{"compound": "LaAu2Zn2", "space_group": "I4/mmm", "method": "MACE-MPA-0 (machine-learned potential)", "bulk modulus [GPa]": 77}
{"compound": "CsAuF6", "space_group": "R-3", "method": "HSE06 hybrid DFT", "calculated band gap [eV]": 4.77}
{"compound": "Cs3K2AuP2", "space_group": "R-3m", "method": "GGA-PBEsol", "calculated band gap [eV]": 1.21}
{"compound": "RbCrS2O8", "space_group": "P-3", "method": "vdW-DF2", "remark": "doubtful", "mean electron mass [m_e]": 6.51}